near-interface C_Si–H complex in the SiO2/4H-SiC(11-20) system, 2.3 Å into the 4H-SiC from interface 1 by HISS (remark: one site in one model; shallow levels aren't counted; its depth differs with its charge) -> equilibrium charge state for E_F = E_VBM of 4H-SiC 1 e, stable charge q for a Fermi energy at the 4H-SiC conduction-band edge -1 e